Simulation summary

SrRu2P2 [I4/mmm], neutral boron at an interstitial site, 25-atom cell, from the pure elements
functional: PBEsol
formation energy: 1.49 eV

La3AgAl3Ge2 [P31m], neutral native germanium interstitial, 27-atom cell, from the pure elements
functional: PBEsol
formation energy: 0.96 eV

Hg2Zn4S5Se [P3m1], neutral Zn vacancy (site 2 of 4), 36-atom cell, from the pure elements
functional: r2SCAN
formation energy: 3.60 eV

Ta3W2N5 [P-6m2], neutral missing nitrogen atom (site 1 of 3), 40-atom cell, from the pure elements
functional: r²SCAN+SOC
remark: doubtful
formation energy: 1.63 eV

ordered AlP0.25Sb0.75 [R3m], neutral missing aluminum atom (site 1 of 4), 32-atom cell, from the pure elements
functional: PBEsol
remark: doubtful
formation energy: 2.10 eV

HfZrSSe3 [P2/m], neutral missing selenium atom (site 3 of 3), 24-atom cell, from the pure elements
functional: r²SCAN+D3(BJ)
formation energy: 3.92 eV

Ca2Rh3CuSb4 [P-4m2], neutral hydrogen at an interstitial site, 30-atom cell, from the pure elements
functional: r²SCAN+SOC
remark: doubtful: it includes the strain energy of another functional's geometry
formation energy: 0.20 eV

Y2ScZr3N6 [C2/m], neutral native nitrogen interstitial, 36-atom cell, from the pure elements
functional: HSE06
remark: doubtful: it includes the strain energy of another functional's geometry
formation energy: 2.70 eV

W2V2S5Te3 [Pm], neutral sulfur-on-tungsten antisite defect (3-fold site), 24-atom cell, from the pure elements
functional: r²SCAN+D3(BJ)
formation energy: 2.73 eV

La6CoTe2 [P31m], neutral cobalt-on-tellurium antisite defect, 27-atom cell, from the pure elements
functional: PBEsol
formation energy: 4.46 eV

Ca2AuNi3Ge4 [P-4m2], neutral germanium-on-nickel antisite defect (4-fold site), 30-atom cell, from the pure elements
functional: HSE06
formation energy: 0.00 eV

Ti5Sn2 [C2/m], neutral Ti vacancy (site 3 of 3), 28-atom cell, Sn-rich
functional: PBEsol
formation energy: 1.45 eV